First-principles data

[PBE] Pd2Pt2GeSi3 in No. 6, same cell size and shape as Ni2Pt2GeSi3: density of states within about 0.2 eV of the Fermi level = 0.223 states/eV per atom
[PBE] tetragonal PTO: lattice constant a = 3.842 Å, lattice constant c = 4.761 Å, density = 7.162 g/cm³, mean distance to the nearest neighbour = 1.993 Å, shortest distance from O to its first shell of neighbours = 1.747 Å, longest distance from O to its first shell of neighbours = 1.992 Å; vs measured: a = 3.895, c = 4.146 Å (tetragonal perovskite, 298 K), density = 7.96 g/cm³
[PBEsol] wurtzite zinc telluride in No. 186, -3% uniaxial strain parallel to [0001] (remark: doubtful): uniaxial stress, positive in tension = -2.814 GPa
[PBEsol] CoCu3 in No. 25: resistivity times mean free path, ρλ (mean over directions) = 7.448 10⁻¹⁶ Ω m², Poisson's ratio (Hill average) = 0.336, longitudinal speed of sound in a polycrystal = 5.348 km/s, transverse speed of sound in a polycrystal = 2.657 km/s, elastic Debye temperature = 397.8 K